Simulation summary

## rhombohedral NaLa₆FeI₁₂ [R-3, rhombohedral]
r²SCAN+rVV10 results
volume: 40.9 Å³ per atom

## KNaCr2F6 [P21]
DFT (PBE) results
density: 3.13 g/cm³
energy above competing phases: 144 meV/atom
cohesive energy: 4.16 eV/atom

## tetragonal CoBe₂ [I4/mmm, tetragonal]
DFT (PBE) results
formation energy: -0.27 eV per atom

## rhombohedral Rb₃NaSn [R-3m, rhombohedral]
r2SCAN meta-GGA results
magnetic moment: 0.00 μB per atom

## trigonal LiNdSe₂ [P-3m1, trigonal]
HSE06 hybrid DFT results
remark: 4f levels left out
theoretical band gap: 2.13 eV

## orthorhombic LS2 [Ccc2, orthorhombic]
evGW0 results
theoretical band gap: 9.36 eV

## monoclinic NaAlCrO₅ [P2₁, monoclinic], without spin polarization
r²SCAN+U results
volume: 14.8 Å³ per atom

## Zr2Hg [I4/mmm]
the RPA on formation and cohesion (on PBEsol's orbitals) results
cohesive energy by the RPA: 4.33 eV per atom

## NaPdTl [Pmmm], no spin
r2SCAN meta-GGA results
theoretical band gap: 0.00 eV

## cubic Ra₂BaTeO₆ [Fm-3m, cubic]
HSE06 hybrid DFT results
theoretical least direct gap: 5.11 eV
density: 7.70 g/cm³
energy above competing phases: -13 meV/atom

## triclinic NbSe₂Cl₂ [P-1, triclinic]
r²SCAN+rVV10 results
theoretical band gap: 1.06 eV

## monoclinic KLiPtSe₃ [C2/m, monoclinic]
DFT (PBE) results
magnetic moment: 0.00 μB per atom

## Hf6C [P-31m]
r2SCAN meta-GGA results
formation energy: -0.28 eV per atom

## CuW3TeI5 [P-1]
r²SCAN+rVV10 results
formation energy: -0.15 eV per atom

## trigonal Cs₂RbKRu₂O₈ [P-3m1, trigonal]
r2SCAN meta-GGA results
volume: 20.9 Å³ per atom

## monoclinic Si₃ON₃F [Pm, monoclinic]
r2SCAN meta-GGA results
magnetic moment: 0.00 μB per atom